Simulation summary

DFT-r2SCAN run on SnZn2La2 (space group P4/mbm) finished: Im ε_inter at ħω = 0.5 eV = 66, Im ε_inter at ħω = 0.75 eV = 39, Im ε_inter at ħω = 1 eV = 33, Im ε_inter at ħω = 1.25 eV = 29, Im ε_inter at ħω = 1.5 eV = 31, Im ε_inter at ħω = 2 eV = 26